Computed values

Al1 Ir1 Li1 Ta1 (space group No. 216)
functional: HSE06
computed bandgap energy: 1.05 eV

LiAg2VS4 (space group Pmn21)
functional: DD-r²SCANH with spin-orbit coupling
computed bandgap energy: 1.62 eV

K2Al4GeSiAs2 (space group P3m1)
functional: HSE06
computed bandgap energy: 0.76 eV

Bi1 K2 O6 V1 (space group No. 19)
functional: HSE06
computed bandgap energy: 2.83 eV

epsilon-vanadium oxyphosphate (space group No. 9)
functional: HSE06
computed bandgap energy: 3.30 eV

B7 C5 Li6 (space group No. 189)
functional: PBEsol
computed bandgap energy: 0.00 eV

RaO (radium oxide) (space group No. 225)
functional: HSE06
computed bandgap energy: 3.12 eV

Nb3 O6 Zr1 (space group No. 182)
functional: HSE06
computed bandgap energy: 0.00 eV

SrTa2O6 (strontium metatantalate) (space group No. 123)
functional: G0W0 with spin-orbit coupling
computed bandgap energy: 3.98 eV
measured: SrTa2O6 (orthorhombic, Pnma): band gap = 4.4 eV

alpha-stannous tungstate
functional: HSE06
computed bandgap energy: 2.11 eV
measured: band gap = 1.7 eV (α (orthorhombic), indirect, approximate)

Ir1 La3 O7 (space group No. 63)
functional: HSE06
computed bandgap energy: 1.38 eV

Ge1 Ni2 Si1 Ti2 (space group No. 115)
functional: r2SCAN
computed bandgap energy: 0.82 eV